With r2SCAN+rVV10, we obtain for AgInTeSe in Cc an elastic constant (C11) of 68.7 GPa, an elastic constant (C12) of 32.5 GPa, an elastic constant (C13) of 43.3 GPa, an elastic constant (C22) of 70.5 GPa, an elastic constant (C23) of 44.2 GPa and an elastic constant (C33) of 58.5 GPa.
Calculations on Hf2FeSi2 in C2/m with DFT-r2SCAN yield an elastic constant (C11) of 289 GPa, an elastic constant (C12) of 126 GPa, an elastic constant (C13) of 45.7 GPa, an elastic constant (C22) of 262 GPa, an elastic constant (C23) of 97.1 GPa and an elastic constant (C33) of 302 GPa.
With r2SCAN+U, we obtain for rhombohedral Mg1 Ni1 O6 Y2 in #148 an elastic constant (C15) of -21.7 GPa.
Calculations on monoclinic Ba2 La3 Te6 in #12 with r2SCAN+rVV10 yield an elastic constant (C46) of 11.7 GPa.